NiPtGeO<sub>6</sub> in Cm, No. 8 by PBEsol (remark: doubtful: it includes the strain energy of another functional's geometry) → mixing enthalpy with respect to C2/m Ni<sub>2</sub>GeO<sub>6</sub> and C2/m Pt<sub>2</sub>GeO<sub>6</sub> 9.687 meV/atom